Computed values

Ba2As6O11 [P-1] by r²SCAN => mean Bader atomic volume of barium 24.3 Å3, mean Bader atomic volume of arsenic 17.9 Å3, mean Bader atomic volume of oxygen 15.0 Å3
SrAu5Ga2 [Immm] by r²SCAN => mean Bader atomic volume of strontium 19.0 Å3, mean Bader atomic volume of gold 23.1 Å3, mean Bader atomic volume of gallium 14.4 Å3
C6H6CuIN2O [P21/c] by r2SCAN+rVV10 => mean Bader atomic volume of copper 14.1 Å3, mean Bader atomic volume of carbon 9.8 Å3, mean Bader atomic volume of oxygen 19.2 Å3, mean Bader atomic volume of nitrogen 15.9 Å3, mean Bader atomic volume of hydrogen 5.3 Å3, mean Bader atomic volume of iodine 42.2 Å3
La2Ni3PtGa4 [P-4m2] by r²SCAN => mean Bader atomic volume of lanthanum 21.1 Å3, mean Bader atomic volume of nickel 16.2 Å3, mean Bader atomic volume of platinum 23.2 Å3, mean Bader atomic volume of gallium 16.1 Å3
Ti4CrMn5 [P4/mmm] by r²SCAN => mean Bader atomic volume of titanium 10.7 Å3, mean Bader atomic volume of chromium 13.4 Å3, mean Bader atomic volume of manganese 16.7 Å3
AuLiK3O4 [C2/c] by r²SCAN => mean Bader atomic volume of potassium 19.2 Å3, mean Bader atomic volume of lithium 2.8 Å3, mean Bader atomic volume of gold 20.0 Å3, mean Bader atomic volume of oxygen 16.6 Å3
Rh3Fe [P63/mmc] by r²SCAN => mean Bader atomic volume of iron 9.9 Å3, mean Bader atomic volume of rhodium 14.7 Å3
BaAuZn [P-6m2] by r²SCAN => mean Bader atomic volume of barium 28.1 Å3, mean Bader atomic volume of gold 33.2 Å3, mean Bader atomic volume of zinc 22.4 Å3
Bi2Sc4SbAs [P2/m] by r2SCAN+rVV10 => mean Bader atomic volume of scandium 12.2 Å3, mean Bader atomic volume of bismuth 39.0 Å3, mean Bader atomic volume of antimony 37.5 Å3, mean Bader atomic volume of arsenic 33.1 Å3
Al4GaPd3Sr2 [P-4m2] by r²SCAN => mean Bader atomic volume of strontium 18.5 Å3, mean Bader atomic volume of palladium 31.3 Å3, mean Bader atomic volume of gallium 25.0 Å3, mean Bader atomic volume of aluminum 11.7 Å3
Ga10NiY2 [I4/mmm] by r²SCAN => mean Bader atomic volume of yttrium 17.3 Å3, mean Bader atomic volume of nickel 14.3 Å3, mean Bader atomic volume of gallium 18.7 Å3
Al2La3I2 [C2/m] by r2SCAN+rVV10 => mean Bader atomic volume of lanthanum 27.3 Å3, mean Bader atomic volume of aluminum 28.1 Å3, mean Bader atomic volume of iodine 44.5 Å3